Within r2SCAN+rVV10, Sn3SbTe2 in P-3m1 is found to have a net magnetic moment of 0.00 μB per atom. Within r²SCAN, the (11-20) surface of InSnTaO6 in P312 is found to have a surface energy of 1.13 J/m². Within r²SCAN, the (201) surface of Ta4PtP in P4/mcc is found to have a surface energy of 2.55 J/m². The (10-1) surface of Li10Au3Zn4GaAl2As10 in C2 was studied in r²SCAN, where its surface energy equals 0.54 J/m².